transition-state theory on r2SCAN+rVV10 predicts that the reaction [C4H9S]* + HfI4 → I* + [C4H9S]HfI3 at a full inhibitor layer of butanethiol (bound by BuSH → C4H9S* + ½ H2; 6.1 per nm²), less one molecule per cell, on bare W(110) (1.48 nm² cell, gas at 10 Pa) (remark: not checked against measurements; from a constrained structure, not a true saddle; the reference layer relaxed to a lower form; the top may be a constrained point on the way into the layer; with estimated vibrations) has a log10 of the net rate per site in s⁻¹, ignoring competing reactions (150 °C) of -23.4, a log10 of the net rate per site in s⁻¹, ignoring competing reactions (250 °C) of -19.3 and a log10 of the net rate per site in s⁻¹, ignoring competing reactions (350 °C) of -16.4.